First-principles data

1. 180° domain wall on (010) in polar orthorhombic (Pca21) HfO₂, biaxially strained by +1% in the plane normal to the polar axis, with the tetragonal pattern kept and the polar layers offset by half a cell: HSE06 on r2SCAN+rVV10 geometries (remark: not checked against measurements; no true barrier, as the top lies below an end in this method) barrier for the whole wall to move one step, with oxygen staying in its cation tetrahedron -2.7 mJ/m²
2. 180° DW on (101̄0) in wurtzite-type BN, IDB* zigzag inversion domain boundary, -4% biaxial strain perpendicular to the c axis: LDA on r2SCAN+rVV10 geometries (remark: not checked against measurements; the path didn't fully converge) activation energy per unit area for moving the entire domain wall one step 1869.0 mJ/m²
3. 180-degree domain wall lying in the (110) plane of tetragonal KNbO₃, out-of-plane-polarized, biaxial in-plane strain ε_∥ = -2%: r²SCAN (remark: not checked against measurements; the path didn't fully converge) activation energy per unit area for moving the entire domain wall one step 174.8 mJ/m²
4. 180° domain wall on (100) in polar orthorhombic (Pca21) Hf₀.₅Zr₀.₅O₂, with the tetragonal pattern kept and the polar layers shifted by half a cell, cations ordered in planes that alternate along a: HSE06 on r2SCAN+rVV10 geometries (remark: not checked against measurements; no true barrier, as the top lies below an end in this method) barrier for the whole wall to move one step, with oxygen staying in its cation tetrahedron -4.0 mJ/m²
5. 180-degree domain wall lying in the (100) plane of tetragonal PbTiO₃, out-of-plane-polarized, biaxial in-plane strain ε_∥ = -2%: HSE06 on r2SCAN+rVV10 geometries (remark: not checked against measurements; may not be converged with the cell's length) activation energy per unit area for moving the entire domain wall one step 461.7 mJ/m²
6. 180° DW on (213̄0) in wurtzite-type GaP, IDB*, kink density 1 per 2.5 cells, wall displacement via kink migration, ε_xx = ε_yy = +3% with z along the polar axis: PBEsol (remark: not checked against measurements) activation energy per unit area for moving the entire domain wall one step 160.6 mJ/m², change in polarization across the domain wall 179.5 μC/cm²
7. 180-degree domain wall lying in the (100) plane of tetragonal BaTiO₃, with a and b clamped to SrTiO3: HSE06 on r2SCAN+rVV10 geometries (remark: not checked against measurements; may not be converged with the cell's length) activation energy per unit area for moving the entire domain wall one step 108.0 mJ/m²